rev-vdW-DF2//r2SCAN+rVV10 predicts that W(CO)6 adsorbed on α-cristobalite SiO2(101) with 4.9 single silanols per nm² (coverage 0.61 per nm², intact) (remark: the same calculation in r2SCAN+rVV10 missed its lab check) has an adsorption energy E_ads (negative = exothermic) of -0.44 eV. r2SCAN+rVV10 gives Si(OH)(OtBu)3 adsorbed on hydroxylated α-Al2O3(0001), with 15.3 bridging OH per nm² (0.73 intact molecules per nm²) (remark: not checked against measurements) an adsorption energy E_ads (negative = exothermic) of -1.54 eV. ωB97M-V//r2SCAN+rVV10 gives TiCl₄ on clean Ge(100)-p(2×2) with buckled dimers (0.78 intact molecules per nm²) (remark: the same calculation in r2SCAN+rVV10 missed its lab check) an adsorption energy E_ads (negative = exothermic) of -1.35 eV. rev-vdW-DF2//r2SCAN+rVV10 predicts that AlMe2(OiPr) adsorbed on Si(100)-(2×1), with one Cl on each dimer atom (coverage 0.85 per nm², intact) (remark: not checked against measurements; counts from the monomer, though the vapour can be largely dimers; at best metastable, as a reacted form is lower in r2SCAN+rVV10) has an adsorption energy E_ads (negative = exothermic) of -0.42 eV.